| formula | symmetry | system | functional | density of states within about 0.2 eV of the Fermi energy [states/eV per atom] |
|---|---|---|---|---|
| MgZrCo | Cmcm | (001) surface, 11.9 Å film | vdW-DF-cx | 0.863 |